Computed values

Task: estimate the r²SCAN+D3(BJ) result for monoclinic Zn2HgS3 (space group P21).
Answer: m_h* (harmonic average over directions) 0.445 m_e

Task: estimate the mBEEF result for an atomically thin sheet of hexagonal TeAsCl (space group P63mc) (1 layer).
Answer: m_h* (harmonic average over directions) 0.905 m_e

Q: What does r²SCAN give for triclinic Hg2MgSe2S (space group P1)?
A: The m_h* (harmonic average over directions) is 0.179 m_e, the arithmetic mean of the Voigt and Reuss shear moduli is 15.18 GPa, the Young's modulus (Voigt–Reuss–Hill average) is 41.51 GPa, the formation energy referenced to the Cm phases of MgHg2S3 and MgHg2Se3 is -0.071 meV atom⁻¹, the Poisson's ratio (Hill) is 0.368 and the longitudinal wave speed c_L in a polycrystal is 3.400 km s⁻¹.

Task: estimate the r²SCAN+rVV10 result for tetragonal AlAg2BO4 (space group I-4) (remark: doubtful).
Answer: m_h* (harmonic average over directions) 3.346 m_e

Q: What does PBEsol give for PbF3 (space group Fm-3m)?
A: The m_h* (harmonic average over directions) is 0.871 m_e, the arithmetic mean of the Voigt and Reuss shear moduli is 14.96 GPa, the Young's modulus (Voigt–Reuss–Hill average) is 40.87 GPa, the elastic tensor component C11 is 132.9 GPa, the elastic tensor component C12 is 9.63 GPa and the elastic tensor component C44 is 2.37 GPa.

Q: What does r²SCAN+D3(BJ)-ATM give for rhombohedral SrLi2Na2P2 (space group R-3m) (remark: doubtful)?
A: The m_h* (harmonic average over directions) is 0.489 m_e.

Task: estimate the PBEsol result for monoclinic NbAlSc2O7 (space group Cm) (remark: doubtful).
Answer: m_h* (harmonic average over directions) 3.439 m_e

Task: estimate the rVV10 result for an atomically thin sheet of monoclinic ordered GeS0.25Se0.75 (space group P21/m) (3 layers).
Answer: m_h* (harmonic average over directions) 0.399 m_e

Task: estimate the PBEsol result for Y4Hf3O12 (space group P-1) (remark: doubtful).
Answer: m_h* (harmonic average over directions) 1.890 m_e

Q: What does HSE06 give for monoclinic TaAg2CuSSe3 (space group Cm)?
A: The m_h* (harmonic average over directions) is 0.853 m_e.

Task: estimate the r²SCAN result for monoclinic NiPt2Ti2ZrGe3 (space group Cm).
Answer: m_h* (harmonic average over directions) 0.602 m_e and formation energy referenced to the Imm2 phases of Ti3Pt2NiGe3 and Zr3Pt2NiGe3 14.87 meV atom⁻¹

Q: What does rev-vdW-DF2 give for a sheet of W2S2SeTe (space group Cm) (2 layers)?
A: The m_h* (harmonic average over directions) is 2.207 m_e.